{"compound": "Zr₂GeO₃", "space_group": "P6̄m2", "system": "constrained to the Ti₂GeO₃ lattice", "method": "PBE", "DOS within ~0.2 eV of EF [states/eV per atom]": 0.344}